With transition-state theory on r2SCAN+rVV10, we obtain for HfCl4 adsorbed on a full inhibitor layer of acetic acid (bound by AcOH → C2H3O2* + ½ H2; 7.6 per nm²), less one molecule per cell, on bare ruthenium(0001) (10 Pa gas pressure, 1.57 nm² cell) (remark: not checked against measurements; the inhibitors move aside, over an unknown barrier; with estimated vibrations) a log10 of the fractional coverage of physisorbed or chemisorbed intact molecules in equilibrium with the gas at 250 °C, not counting reactions of -1.4.
Calculations on Mn replacing Al in wurtzite aluminum nitride (P6₃mc, No. 186) with r2SCAN with HSE06 band edges (remark: this method missed its lab check) yield a maximum stable charge state of 2 e and a lowest stable net charge of -1 e.
Calculations on [In(H₂O)₆]³⁺(aq) + C₁₀H₈N₂(aq) ⇌ [In(C₁₀H₈N₂)(H₂O)₄]³⁺(aq) + 2 H₂O (ligand, in any protonation state: 2,2′-bipyridine) with LC-ωPBE-D3(BJ)/SMD//B3LYP-D4 with no outer waters (remark: the same calculation in ωB97M-V/SMD missed its lab check; the method's mean absolute error on like measurements is 8.8 log units) yield a log₁₀ K_bind (25 °C) of 14.4.
With transition-state theory on optB88-vdW//r2SCAN+rVV10, we obtain for the reaction O-H* + HfCp2Cl2 → O-Hf(C5H5)Cl2* + CpH (HfCp2Cl2 = dichlorobis(cyclopentadienyl)hafnium) at a full inhibitor layer of (dimethylamino)trimethylsilane (bound by SiMe3(NMe2) + H* → SiC3H9* + C2H7N; 2.5 per nm²) on amorphous HfO₂ with 6.7 OH per 100 Å² of surface (10 Pa gas pressure, 1.19 nm² cell) (remark: not checked against measurements; from a constrained structure, not a true saddle; one patch of a glass that a learned potential made; other bonds change too; with estimated vibrations) a lg(r_net / s⁻¹) per site, competing pathways excluded, T = 150 °C of -24.1, a lg(r_net / s⁻¹) per site, competing pathways excluded, T = 250 °C of -19.9 and a lg(r_net / s⁻¹) per site, competing pathways excluded, T = 350 °C of -17.0.
Calculations on a two-atom system of uncharged Mg and Cr in free space (lowest electronic state identified) with scalar-relativistic r2SCAN yield a HOMO energy at 1.6 Å of -3.57 eV, a HOMO energy at 1.8 Å of -3.60 eV, a HOMO energy at 2 Å of -3.65 eV, a HOMO energy at 2.2 Å of -3.73 eV, a HOMO energy at 2.4 Å of -3.81 eV and a HOMO energy at 2.6 Å of -3.89 eV.
With LAK on r2SCAN geometries, we obtain for a Zn atom (neighbours O at 1.96, 1.97, 1.98 and 2.01 Å; nearest metal Zn at 2.89 Å; 5.02 Å from the defect) at an O vacancy (charge +1; the missing O was bonded to 2 In and 1 Ga; nearest metals Ga at 1.9 Å, In at 2.0 Å, In at 2.5 Å, Ga at 3.3 Å and In at 3.7 Å) in InGaZnO₄ (amorphous, low density, 4.75 g/cm³) (remark: a learned potential made the glass; this form is never the stable one in HSE06) a Ns↑ − Ns↓ in the atom's PAW sphere of 0.002 electrons, an on-site p spin magnetisation within the PAW radius of 0.003 electrons and a local d spin magnetization in the PAW sphere of 0.002 electrons.
Calculations on the band of the antisymmetric C-H stretch of CH3 bonded to Si (6 modes per cell) at the reacting site after the step Si-H* + SiMe3(NMe2) → Si-SiMe3* + HNMe2 on 4H-SiC(0001) surface with each topmost Si atom terminated by one H (in-plane cell area of 1.0 nm²) with DFT-PBEsol (remark: not checked against measurements; the product may have lower forms; rough, from few k-points) yield a sum of the two in-plane components of the infrared intensity per cell of 46 km/mol.
With ωB97M-V//ωB97X-D3(BJ), we obtain for the dissociation of an isolated WO₂Br molecule into WO₂ and Br⁻ upon capture of a free electron (remark: not checked against measurements; spin-contaminated) a 0 K thermochemical threshold energy of 0.89 eV.
With ωB97M-V//PBE0-D3(BJ), we obtain for the gas-phase reaction GeMe3(vinyl) → GeHMe3 + C2H2 (remark: not checked against measurements) a one-step activation enthalpy at 298 K of 354.4 kJ/mol, a Gibbs free energy of activation at 298 K and 1 bar (one step) of 354 kJ/mol, a Gibbs free energy of activation at 500 K and 1 bar (one step) of 353 kJ/mol and a Gibbs free energy of activation at 700 K and 1 bar (one step) of 353 kJ/mol.
Calculations on fcc Cu(110) with one adsorbed H atom per cell (108 Å² surface cell) with DFT (r2SCAN) (remark: not checked against measurements) yield a k∥-conserving fraction of electron reflection of 0.79 and a fraction of electrons reflected into a different band of 0.00.
With DFT (r2SCAN), we obtain for an In atom (neighbours O at 2.11, 2.13, 2.13, 2.28, 2.32 and 2.38 Å; nearest metal Ga at 3.06 Å; 5.18 Å from the defect) at an O vacancy (charge +1; the missing O was bonded to 1 In, 1 Ga and 1 Zn; nearest metals Ga at 1.8 Å, Zn at 1.9 Å, In at 2.4 Å, Zn at 3.3 Å and Zn at 3.4 Å) in amorphous In-Ga-Zn oxide (In:Ga:Zn = 2:1:2) (remark: a learned potential made the glass; this form is never the stable one in HSE06) a Ns↑ − Ns↓ in the atom's PAW sphere of 0.001 electrons, an on-site p spin magnetisation within the PAW radius of 0.001 electrons and a local d spin magnetization in the PAW sphere of 0.000 electrons.
With HSE06 on r2SCAN geometries, we obtain for an O atom (bonded to 1 In and 2 Ga; 3.11 Å from the defect) at an O vacancy (charge +2; the missing O was bonded to 3 Ga; nearest metals Ga at 2.0 Å, Ga at 2.1 Å, Ga at 2.2 Å, Ga at 2.9 Å and Ga at 3.5 Å) in amorphous In-Ga-Zn oxide (In:Ga:Zn = 1:4:1) (remark: such values missed their lab check; a learned potential made the glass; includes a lasting rearrangement of the glass) a ¹⁷O quadrupolar coupling constant C_Q of 4.39 MHz.
With ωB97X-D3(BJ), we obtain for the MoOCl₃ + SiH₃Cl abstraction channel of the gas-phase MoOCl₄ + SiH₃ reaction a net atomic charge of Mo in the first product by Hirshfeld partitioning of 0.76 e, a distance between the newly bonded Si and Cl atoms in the second product of 2.05 Å, a Mayer's bond order for the new silicon-chlorine bond in the second-listed product of 1.13 and a Si Hirshfeld charge (product 2) of 0.34 e.
With RPBE//rev-vdW-DF2, we obtain for the reaction Ru(acac)* + H* → Ru* + Hacac* on Al-terminated RuAl(100) (Hacac: acetylacetone (enol), acac: acetylacetonate) (remark: this method puts whole depositions too far uphill) a reaction energy with each species adsorbed separately of 0.39 eV.
With r2SCAN on r2SCAN+rVV10 geometries, we obtain for a surface Ni atom (bonded to 6 Si; 1.4 Å below the surface's top heavy atom; one of 4 alike) of clean (010)-oriented NiSi surface (Pnma convention, b shorter than a and c) (remark: the thin slab distorts; the surface is metastable, as it has a lower form) a Ni Bader charge (ground state) of -0.48 e and a Bader charge on core-ionised Ni, counting the hole's positive charge of -0.09 e.
Calculations on perovskite SrTiO₃:Mg,La (1 Mg_Ti + 2 La_Sr per 8 f.u.) (energetically preferred among sampled configurations, mechanically free, P1 structure) with r2SCAN+rVV10 (remark: not checked against measurements) yield a normalised weight w_O at the valence band edge of 0.96 and a relative contribution of Ti orbitals to the CB edge of 0.93.